harmonic transition-state theory on RPBE//rev-vdW-DF2 predicts that HI* → H* + I* on Cl-precovered Rh(111) (7.0 Cl/nm²) (simulation cell of 1.01 nm² in the surface plane) (remark: an adsorbed state may be short-lived; the reactant is unbound in this method, so this means little) has a log10 of the forward rate constant in s⁻¹ at 200 °C of 10.8, a log10 of the forward rate constant in s⁻¹ at 300 °C of 11.2 and a log10 of the forward rate constant in s⁻¹ at 400 °C of 11.5. harmonic transition-state theory on optB88-vdW//rev-vdW-DF2 predicts that the reaction Cu(CH3CH(CH2)CH3)* → Cu(CH3C(CH2)CH3)* + H* on Al/Cu-terminated θ-CuAl2(101) (remark: the same calculation in rev-vdW-DF2 missed its lab check on barriers; a bond is so stretched that an adsorbate may be little more than its pieces) has a log10 of the forward rate constant in s⁻¹ at 200 °C of 4.9, a log10 of the forward rate constant in s⁻¹ at 300 °C of 6.3 and a log10 of the forward rate constant in s⁻¹ at 400 °C of 7.3. harmonic transition-state theory on r2SCAN+rVV10//rev-vdW-DF2 gives the reaction Hf(N(CH3)2)3Cp(NH)* → Hf(HN(CH3)2)(N(CH3)2)2CpN* on Hf/N-terminated HfN(100) (remark: the same calculation in rev-vdW-DF2 missed its lab check on barriers) a log10 of the forward rate constant in s⁻¹ at 200 °C of -17.0, a log10 of the forward rate constant in s⁻¹ at 300 °C of -11.5, a log10 of the forward rate constant in s⁻¹ at 400 °C of -7.7 and a log10 of the reverse rate coefficient in s⁻¹ at 300 °C of -3.3. harmonic transition-state theory on r2SCAN+rVV10//rev-vdW-DF2 predicts that dissociation of adsorbed Mo((CH3)3CN)2(N(CH3)2)2 into Mo((CH3)3CN)2(N(CH3)2) and N(CH3)2, both adsorbed, on molybdenum (110) precovered by 14.3 Zn atoms per square nanometre (simulation cell of 1.75 nm² in the surface plane) (remark: the same calculation in rev-vdW-DF2 missed its lab check on clean surfaces' barriers; DFT didn't follow the whole path; may be too fast, as any rise to the separated fragments isn't counted) has a log10 of the forward rate constant in s⁻¹ at 200 °C of 5.7, a log10 of the forward rate constant in s⁻¹ at 300 °C of 7.1, a log10 of the forward rate constant in s⁻¹ at 400 °C of 8.1 and a log10 of the reactive sticking coefficient at 300 °C of -0.8. harmonic transition-state theory on r2SCAN+rVV10//rev-vdW-DF2 gives the reaction RuCp2* + O* → Ru(Cp)* + cyclo[CH(O)CHCHCHCH]* on Ru(10-15) precovered with 8.9 O per nm² (simulation cell of 1.69 nm² in the surface plane) (remark: the same calculation in rev-vdW-DF2 missed its lab check on clean surfaces' barriers; the layer rearranges into a higher form than its reference, and a lower one may exist; an adsorbate's ring lies on the surface, and has nearly left its metal; the layer rearranges into a lower form than its reference; the layer has a lower arrangement that the search missed; the barrier may be far too high, as the path may not begin at the reactant's lowest pose; the search may have missed a lower arrangement of the layer; the barrier may be too low, as DFT didn't follow the whole path; a lower path may have been missed; only an estimate, as no saddle converged; may be too fast, as any rise to the separated fragments isn't counted) a common logarithm of the rate constant of the forward reaction in s⁻¹ per site, at 200 °C and unit coverages of -16.0, a common logarithm of the rate constant of the forward reaction in s⁻¹ per site, at 300 °C and unit coverages of -10.8 and a common logarithm of the rate constant of the forward reaction in s⁻¹ per site, at 400 °C and unit coverages of -7.2. harmonic transition-state theory on RPBE//rev-vdW-DF2 gives the reaction Ir(CH2CHCHCH2)(Cp)* + O* → Ir(cyclo[CCHCHCHCH])(CH2CHCHCH2)* + OH* on Ir(111) precovered with 7.4 O per nm² (1.61 nm² cell) (remark: may be too fast, as any rise to the separated fragments isn't counted) a common logarithm of the rate constant of the forward reaction in s⁻¹ per site, at 200 °C and unit coverages of 7.0, a common logarithm of the rate constant of the forward reaction in s⁻¹ per site, at 300 °C and unit coverages of 8.2 and a common logarithm of the rate constant of the forward reaction in s⁻¹ per site, at 400 °C and unit coverages of 9.0. harmonic transition-state theory on r2SCAN+rVV10//rev-vdW-DF2 gives the conversion of Ta(NH3)I* to Ta(NH2)(HI)* on N-terminated ε-TaN(10-11) (remark: the same calculation in rev-vdW-DF2 missed its lab check on barriers; the path's real top is probably higher; only an estimate, as no saddle converged) a log10 of the forward rate constant in s⁻¹ at 200 °C of -4.7, a log10 of the forward rate constant in s⁻¹ at 300 °C of -1.7, a log10 of the forward rate constant in s⁻¹ at 400 °C of 0.4 and a log10 of the reverse rate coefficient in s⁻¹ at 300 °C of 9.5. harmonic transition-state theory on r2SCAN+rVV10//rev-vdW-DF2 predicts that the reaction AlCpCl* → Al(Cp)* + Cl* on Al-terminated NiAl(100) (remark: the same calculation in rev-vdW-DF2 missed its lab check on barriers; an adsorbate's ring lies on the surface, and has nearly left its metal) has a log10 of the forward rate constant in s⁻¹ at 200 °C of 8.5, a log10 of the forward rate constant in s⁻¹ at 300 °C of 9.3, a log10 of the forward rate constant in s⁻¹ at 400 °C of 9.8 and a log10 of the reverse rate constant in s⁻¹ at 300 °C, per site at unit coverages of 8.0. harmonic transition-state theory on optB88-vdW//rev-vdW-DF2 gives Si3H8(ads) → SiH3SiH2SiH2(ads) + H(ads) on CoSi2(111) (Si termination, Cl precoverage 9.0 nm⁻²) (simulation cell of 1.12 nm² in the surface plane) (remark: the same calculation in rev-vdW-DF2 missed its lab check on clean surfaces' barriers; the surface itself rearranges; the layer rearranges into a higher form than its reference, and a lower one may exist; may include a further rebuilding of the surface; a lower path may have been missed) a log10 of the forward rate constant in s⁻¹ at 200 °C of -10.2, a log10 of the forward rate constant in s⁻¹ at 300 °C of -6.4, a log10 of the forward rate constant in s⁻¹ at 400 °C of -3.7, a log10 of the reverse rate constant in s⁻¹ at 300 °C, per site at unit coverages of 0.9 and a log10 of the unblocked reaction probability per gas-surface encounter at 300 °C (no blocking by the layer) of -18.4. harmonic transition-state theory on RPBE//rev-vdW-DF2 predicts that Al(CH3)2* + ZrCl4* → Al(CH3)2Cl* + ZrCl3* over Al-terminated ZrAl3(110) in the D0_23 structure has a common logarithm of the rate constant of the forward reaction in s⁻¹ per site, at 200 °C and unit coverages of 2.6, a common logarithm of the rate constant of the forward reaction in s⁻¹ per site, at 300 °C and unit coverages of 4.4, a common logarithm of the rate constant of the forward reaction in s⁻¹ per site, at 400 °C and unit coverages of 5.6 and a log10 of the reverse rate constant in s⁻¹ at 300 °C, per site at unit coverages of 7.7. harmonic transition-state theory on optB88-vdW//rev-vdW-DF2 predicts that the reaction Ru(Me-amd)(CO)* → Ru(CO)* + Me-amd* on Al/Ru-terminated RuAl(110) (Me-amd: N,N'-dimethylacetamidinate) (remark: the same calculation in rev-vdW-DF2 missed its lab check on barriers) has a log10 of the forward rate constant in s⁻¹ at 200 °C of 6.2, a log10 of the forward rate constant in s⁻¹ at 300 °C of 7.4, a log10 of the forward rate constant in s⁻¹ at 400 °C of 8.2 and a log10 of the reverse rate constant in s⁻¹ at 300 °C, per site at unit coverages of 11.0. harmonic transition-state theory on rev-vdW-DF2 gives the reaction ZrCp2Cl2* → ZrCpCl2* + (Cp)* on Si-terminated ZrSi2(021) (axes c < a < b) (remark: this method missed its lab check on barriers; the barrier may be far too high, as the path may not begin at the reactant's lowest pose; the saddle is mainly another motion than the bond's breaking) a log10 of the forward rate constant in s⁻¹ at 200 °C of 3.1, a log10 of the forward rate constant in s⁻¹ at 300 °C of 4.8, a log10 of the forward rate constant in s⁻¹ at 400 °C of 6.0, a log10 of the reverse rate constant in s⁻¹ at 300 °C, per site at unit coverages of -3.8 and a log10 of the reactive sticking coefficient at 300 °C of -4.2. harmonic transition-state theory on r2SCAN+rVV10//rev-vdW-DF2 predicts that the reaction CH3CH2C* → CH3CHC* + H* on Al-terminated Ni2Al3(10-11) (remark: the same calculation in rev-vdW-DF2 missed its lab check on barriers) has a log10 of the forward rate constant in s⁻¹ at 200 °C of 1.8, a log10 of the forward rate constant in s⁻¹ at 300 °C of 3.8, a log10 of the forward rate constant in s⁻¹ at 400 °C of 5.2 and a log10 of the reverse rate constant in s⁻¹ at 300 °C, per site at unit coverages of 5.9.